crystal  symmetry  case  functional  remark  ²⁹Si Fermi contact term [MHz]  ²⁹Si dipolar hyperfine coupling T (A∥ = a_iso + 2T) [MHz]
diamond cubic elemental silicon  Fd-3m  interstitial vanadium complexed with a substitutional gold impurity, charge -1, spin 3/2, about C3v symmetry, nucleus: Si with 3 Si at 2.34 to 2.35 Å, 1 Au at 2.46 Å and 1 V at 2.72 Å, 2.72 Å from the atom with the most spin, mean of 3 alike  r2SCAN on HSE06 geometries  sensitive to the k-mesh; the isotropic part lacks core polarization  22.3  2.23
4H-carborundum  P6_3mc  silicon vacancy complexed with a vanadium-for-silicon substitution, 4H polytype, charge -2, spin 1/2, on the hexagonal site of Si and the quasi-cubic site of Si, about C1 symmetry, nucleus: Si with 4 C at 1.82 to 1.91 Å, 1.82 Å from the atom with the most spin  PBEsol on HSE06 geometries  the ground state is unsure; the isotropic part lacks core polarization  18.4  0.34